Simulation summary

| crystal | symmetry | case | theory | result |
|---|---|---|---|---|
| NaAlP2Se6 | C2 | - | HSE06+D3 | calculated E$_{g}$^dir 3.090 eV |
| Ta3WCu4Al4 | Cm | Ti substituting for Ta (next to 7 Al, 5 Cu, 1 Ta and 3 W), 1 in 9 | r²SCAN | substitutional energy 0.02 eV |